Calculated properties

At the DFT-LDA level, the (010) surface of orthorhombic nickel germanide (t_film = 3.4 Å) shows an E_surf of 1.62 J/m².

According to GGA-PBEsol, Ti2NbAl8 (space group Cm) has a near-Fermi-level density of states (DOS, window half-width ≈ 0.4 eV) of 0.458 states/eV per atom.

At the HSE level, B2NP (space group R3m) shows a calculated min. direct gap of 2.317 eV.

At the MACE-MPA-0 (machine-learned potential) level, the (10-10) surface of SiC (space group P63/mmc) (9.9 Å film) shows an E_surf of 1.65 J/m². Experiment gives SiC (phase not stated) a mean surface energy of 2.8 J/m² (ceramic).